{"formula": "Li2InSb", "sg": "Fm-3m", "xc": "r²SCAN+rVV10", "magnetic moment [μB per atom]": 0.00}
{"formula": "barium hafnium tin sulfide BaHf₂SnS₆", "sg": "Pmn2₁, orthorhombic", "xc": "HSEsol", "magnetic moment [μB per atom]": 0.00}
{"formula": "zirconium nitride Zr₄N₃", "sg": "P6₃/mmc, hexagonal", "xc": "DFT-PBEsol", "magnetic moment [μB per atom]": 0.00}
{"formula": "SrLaNb₂O₃N₃", "sg": "Pmc2₁, orthorhombic", "xc": "DFT-HSE06", "magnetic moment [μB per atom]": 0.00}
{"formula": "Sc₃Se₂S₂", "sg": "C2/m, monoclinic", "xc": "DFT-r2SCAN", "magnetic moment [μB per atom]": 0.00}
{"formula": "Ho5RhAu9", "sg": "I4mm", "xc": "DFT-r2SCAN", "remark": "4f moments left out", "magnetic moment [μB per atom]": 0.00}
{"formula": "ScTi4N5", "sg": "I4/m", "xc": "DFT-r2SCAN", "magnetic moment [μB per atom]": 0.00}
{"formula": "Ti3CN2", "sg": "P-3m1", "xc": "DFT-r2SCAN", "magnetic moment [μB per atom]": 0.00}
{"formula": "intermetallic Ti₃Cu₅ZnIn", "sg": "R3m, rhombohedral", "xc": "DFT-r2SCAN", "remark": "the magnetic order is undecided", "magnetic moment [μB per atom]": 0.00}
{"formula": "yttrium indium sulfide YInS₂", "sg": "R-3m, rhombohedral", "xc": "DFT-HSE06", "magnetic moment [μB per atom]": 0.00}
{"formula": "intermetallic PdIn", "sg": "P6/mmm, hexagonal", "xc": "r²SCAN+rVV10", "magnetic moment [μB per atom]": 0.00}
{"formula": "InAs₂Se₂", "sg": "R-3m, rhombohedral", "xc": "rev-vdW-DF2", "magnetic moment [μB per atom]": 0.00}
{"formula": "thallium indium gallium telluride Tl₂In₂Ga₂Te₉", "sg": "P-4, tetragonal", "xc": "r²SCAN+rVV10", "magnetic moment [μB per atom]": 0.00}
{"formula": "LiTc6Ir", "sg": "P-6m2", "xc": "DFT-r2SCAN", "magnetic moment [μB per atom]": 0.00}
{"formula": "AgCuZnSiTe₄", "sg": "Pc, monoclinic", "xc": "DFT-r2SCAN", "magnetic moment [μB per atom]": 0.00}
{"formula": "KBa3Sn5SbO16", "sg": "P21/m", "xc": "DFT-r2SCAN", "magnetic moment [μB per atom]": 0.00}